Computed values

Q: What does r2SCAN+rVV10 with HSE06 band edges give for a GeSe (001) [Pnma]/CaHI (001) [P4/nmm] stack?
A: The ΔE_v (GeSe relative to CaHI) is 1.88 eV and the ΔE_c (GeSe relative to CaHI) is -0.70 eV.